Compound, Symmetry, Functional, net spin magnetic moment including spin–orbit interaction [μB per formula unit]
Pa3Fr4Si4O17, "C2/m, #12", r²SCAN, 0.84
Ni14TaSi, "P4/mmm, #123", r²SCAN, 5.88